Relaxed structures from a DFT study of NH2NH adsorbed on Mo(321) precovered with 6.3 Br per nm²

They can include metastable forms and reference structures, such as a clean host or a free molecule. Learned potentials proposed many of the starting structures, and made any amorphous part.

A slab (Br7H3Mo66N2), relaxed in rev-vdW-DF2 with the first 30 atoms held:
78
Lattice="9.9571 0 0 -1.9914 11.1768 0 0 0 25" pbc="T T F"
Mo 0 0 6
Mo 7.966 1.863 6
Mo 5.974 3.726 6
Mo 3.983 5.588 6
Mo 1.991 7.451 6
Mo 0 9.314 6
Mo 2.987 0.532 6.841
Mo 0.996 2.395 6.841
Mo 8.961 4.258 6.841
Mo 6.97 6.121 6.841
Mo 4.978 7.983 6.841
Mo 2.987 9.846 6.841
Mo 5.974 1.065 7.683
Mo 3.983 2.927 7.683
Mo 1.991 4.79 7.683
Mo 0 6.653 7.683
Mo 7.966 8.516 7.683
Mo 5.974 10.379 7.683
Mo 8.961 1.597 8.525
Mo 6.97 3.46 8.525
Mo 4.978 5.322 8.525
Mo 2.987 7.185 8.525
Mo 0.996 9.048 8.525
Mo -0.996 10.911 8.525
Mo 3.983 0.266 9.366
Mo 1.991 2.129 9.366
Mo 0 3.992 9.366
Mo 7.966 5.854 9.366
Mo 5.974 7.717 9.366
Mo 3.983 9.58 9.366
Mo 6.992 0.805 10.227
Mo 5.004 2.661 10.209
Mo 3.006 4.517 10.229
Mo 1.014 6.384 10.213
Mo -0.981 8.26 10.227
Mo 6.988 10.107 10.21
Mo 7.998 3.192 11.036
Mo 4.003 6.905 11.029
Mo 0.048 1.304 11.053
Mo 6.009 5.041 11.062
Mo 2.025 8.764 11.072
Mo 0.039 10.634 11.065
Mo 3.037 1.846 11.91
Mo 0.993 3.737 11.879
Mo -0.977 5.586 11.89
Mo 6.968 7.446 11.862
Mo 4.994 9.309 11.912
Mo 3.018 11.175 11.865
Mo 8.006 0.532 12.727
Mo 3.987 4.226 12.722
Mo 0.014 7.922 12.716
Mo 6.032 2.347 12.758
Mo 1.988 6.054 12.79
Mo 7.955 9.774 12.797
Mo 1.059 1.175 13.468
Mo 9.033 2.928 13.477
Mo 6.973 4.838 13.488
Mo 4.978 6.67 13.483
Mo 2.993 8.486 13.468
Mo 0.986 10.358 13.573
Mo 4.045 1.588 14.305
Mo 0.021 5.36 14.336
Mo 7.894 7.094 14.337
Mo 5.956 9.057 14.293
Mo 3.903 10.903 14.288
Mo 1.94 3.383 14.404
Br -1.054 10.521 15.286
Br 6.029 3.258 15.415
N 9.277 2.899 15.77
N 0.382 3.885 15.822
Br 2.266 9.383 15.842
Br 5.746 7.067 16.065
H 9.58 1.996 16.166
H 8.445 3.223 16.288
Br 5.585 10.783 16.305
Br -0.509 6.864 16.431
Br 2.926 2.234 16.585
H 0.589 4.138 16.798

A slab (Br7H3Mo66N2), relaxed in rev-vdW-DF2 with the first 30 atoms held:
78
Lattice="9.9571 0 0 -1.9914 11.1768 0 0 0 25" pbc="T T F"
Mo 0 0 6
Mo 7.966 1.863 6
Mo 5.974 3.726 6
Mo 3.983 5.588 6
Mo 1.991 7.451 6
Mo 0 9.314 6
Mo 2.987 0.532 6.841
Mo 0.996 2.395 6.841
Mo 8.961 4.258 6.841
Mo 6.97 6.121 6.841
Mo 4.978 7.983 6.841
Mo 2.987 9.846 6.841
Mo 5.974 1.065 7.683
Mo 3.983 2.927 7.683
Mo 1.991 4.79 7.683
Mo 0 6.653 7.683
Mo 7.966 8.516 7.683
Mo 5.974 10.379 7.683
Mo 8.961 1.597 8.525
Mo 6.97 3.46 8.525
Mo 4.978 5.322 8.525
Mo 2.987 7.185 8.525
Mo 0.996 9.048 8.525
Mo -0.996 10.911 8.525
Mo 3.983 0.266 9.366
Mo 1.991 2.129 9.366
Mo 0 3.992 9.366
Mo 7.966 5.854 9.366
Mo 5.974 7.717 9.366
Mo 3.983 9.58 9.366
Mo 6.996 0.798 10.209
Mo 4.993 2.659 10.227
Mo 3.004 4.529 10.204
Mo 1.005 6.399 10.225
Mo -0.977 8.249 10.211
Mo 6.993 10.119 10.227
Mo 5.991 5.037 11.021
Mo 0.047 1.321 11.069
Mo 8.005 3.177 11.062
Mo 4.007 6.899 11.062
Mo 2.025 8.778 11.077
Mo 0.055 10.625 11.059
Mo 5.006 9.299 11.841
Mo 3.013 1.888 11.871
Mo 1.013 3.726 11.902
Mo 8.948 5.604 11.861
Mo 6.977 7.44 11.898
Mo 3.026 11.165 11.914
Mo 5.994 2.373 12.732
Mo 2.003 6.049 12.7
Mo 7.985 9.808 12.718
Mo 7.99 0.466 12.782
Mo 3.965 4.198 12.795
Mo -0.004 7.92 12.796
Mo 1.031 1.056 13.471
Mo 8.989 3.055 13.491
Mo 6.96 4.769 13.503
Mo 4.986 6.634 13.454
Mo 1.011 10.545 13.497
Mo 2.997 8.492 13.561
Mo 7.971 7.173 14.326
Mo 5.899 9.016 14.301
Mo 4.052 10.826 14.263
Mo 3.971 1.577 14.39
Mo 2.025 3.485 14.357
Mo -0.136 5.269 14.363
Br 9.033 1.205 15.302
Br 0.951 8.717 15.29
N 7.142 4.739 15.778
N 8.257 5.671 15.839
Br 4.264 7.448 15.861
H 7.381 3.823 16.185
H 6.323 5.124 16.271
Br 1.501 5.18 16.348
Br 5.655 0.929 16.42
Br 7.549 8.838 16.35
Br 2.455 1.964 16.481
H 8.46 5.925 16.817

A slab (Br7H3Mo66N2), relaxed in rev-vdW-DF2 with the first 30 atoms held:
78
Lattice="9.9571 0 0 -1.9914 11.1768 0 0 0 25" pbc="T T F"
Mo 0 0 6
Mo 7.966 1.863 6
Mo 5.974 3.726 6
Mo 3.983 5.588 6
Mo 1.991 7.451 6
Mo 0 9.314 6
Mo 2.987 0.532 6.841
Mo 0.996 2.395 6.841
Mo 8.961 4.258 6.841
Mo 6.97 6.121 6.841
Mo 4.978 7.983 6.841
Mo 2.987 9.846 6.841
Mo 5.974 1.065 7.683
Mo 3.983 2.927 7.683
Mo 1.991 4.79 7.683
Mo 0 6.653 7.683
Mo 7.966 8.516 7.683
Mo 5.974 10.379 7.683
Mo 8.961 1.597 8.525
Mo 6.97 3.46 8.525
Mo 4.978 5.322 8.525
Mo 2.987 7.185 8.525
Mo 0.996 9.048 8.525
Mo -0.996 10.911 8.525
Mo 3.983 0.266 9.366
Mo 1.991 2.129 9.366
Mo 0 3.992 9.366
Mo 7.966 5.854 9.366
Mo 5.974 7.717 9.366
Mo 3.983 9.58 9.366
Mo 6.986 0.805 10.21
Mo 5.006 2.672 10.228
Mo 3.016 4.526 10.217
Mo 1.008 6.38 10.226
Mo -0.979 8.259 10.203
Mo 6.976 10.13 10.22
Mo 2.011 8.757 11.025
Mo 0.028 1.321 11.077
Mo 8.018 3.181 11.072
Mo 6.024 5.055 11.074
Mo 4.018 6.899 11.055
Mo 0.025 10.629 11.059
Mo 3.017 1.853 11.839
Mo 4.963 9.326 11.838
Mo 1.034 3.699 11.905
Mo -0.975 5.627 11.883
Mo 6.972 7.46 11.872
Mo 3 11.17 11.906
Mo 5.997 2.365 12.728
Mo 7.955 9.768 12.712
Mo 7.95 0.47 12.803
Mo 4.024 4.192 12.778
Mo 1.99 6.079 12.751
Mo -0.017 7.938 12.781
Mo 0.986 10.359 13.45
Mo 8.972 3.104 13.501
Mo 7.03 4.814 13.502
Mo 5.022 6.768 13.484
Mo 2.983 8.509 13.473
Mo 0.998 1.038 13.569
Mo 3.888 1.569 14.308
Mo 2.064 3.342 14.265
Mo 5.885 8.994 14.325
Mo 3.95 10.897 14.287
Mo 0.08 5.317 14.417
Mo 8.045 7.239 14.398
Br 8.906 1.248 15.28
Br 5.121 4.978 15.37
Br 0.239 11.158 15.849
H 0.922 7.736 15.907
N -0.659 6.517 15.958
Br 3.661 8.881 16.044
Br 5.554 1.384 16.315
Br 1.421 4.314 16.507
Br 7.214 8.692 16.493
N 0.276 7.388 16.629
H 8.801 6.004 16.697
H -0.24 8.213 16.966

A slab (Br7H3Mo66N2), relaxed in rev-vdW-DF2 with the first 30 atoms held:
78
Lattice="9.9571 0 0 -1.9914 11.1768 0 0 0 25" pbc="T T F"
Mo 0 0 6
Mo 7.966 1.863 6
Mo 5.974 3.726 6
Mo 3.983 5.588 6
Mo 1.991 7.451 6
Mo 0 9.314 6
Mo 2.987 0.532 6.841
Mo 0.996 2.395 6.841
Mo 8.961 4.258 6.841
Mo 6.97 6.121 6.841
Mo 4.978 7.983 6.841
Mo 2.987 9.846 6.841
Mo 5.974 1.065 7.683
Mo 3.983 2.927 7.683
Mo 1.991 4.79 7.683
Mo 0 6.653 7.683
Mo 7.966 8.516 7.683
Mo 5.974 10.379 7.683
Mo 8.961 1.597 8.525
Mo 6.97 3.46 8.525
Mo 4.978 5.322 8.525
Mo 2.987 7.185 8.525
Mo 0.996 9.048 8.525
Mo -0.996 10.911 8.525
Mo 3.983 0.266 9.366
Mo 1.991 2.129 9.366
Mo 0 3.992 9.366
Mo 7.966 5.854 9.366
Mo 5.974 7.717 9.366
Mo 3.983 9.58 9.366
Mo 6.99 0.796 10.215
Mo 4.995 2.66 10.214
Mo 3.004 4.536 10.235
Mo 1.015 6.379 10.205
Mo -0.974 8.257 10.226
Mo 6.99 10.114 10.181
Mo 7.986 3.172 11.031
Mo 0.03 10.644 11.044
Mo 0.04 1.303 11.052
Mo 6.007 5.038 11.077
Mo 4.021 6.914 11.076
Mo 2.047 8.754 11.055
Mo 4.986 0.004 11.848
Mo 3.015 1.854 11.902
Mo 0.997 3.715 11.867
Mo -0.976 5.576 11.905
Mo 6.992 7.452 11.866
Mo 5.038 9.305 11.92
Mo 7.975 0.505 12.72
Mo 3.997 4.196 12.727
Mo 0.055 7.956 12.716
Mo 5.961 2.344 12.78
Mo 1.983 6.061 12.794
Mo 8.037 9.787 12.797
Mo 1.071 10.39 13.438
Mo 0.977 1.118 13.518
Mo 8.956 2.947 13.484
Mo 6.975 4.74 13.469
Mo 3.055 8.624 13.493
Mo 4.974 6.662 13.59
Mo 3.998 1.572 14.314
Mo 1.909 3.392 14.328
Mo -0.01 5.318 14.303
Mo 7.863 7.116 14.253
Mo 4.01 10.898 14.338
Mo 6.054 9.125 14.37
N 7.97 9.983 14.945
Br 2.919 6.796 15.294
N 0.248 0.172 15.426
H -1.294 9.393 15.426
H 9.321 0.546 15.801
Br 6.217 5.661 15.833
Br 1.614 10.67 16.043
Br -0.25 3.359 16.105
H 0.939 0.147 16.191
Br -0.411 7.049 16.297
Br 3.497 3.1 16.385
Br 5.186 10.22 16.596
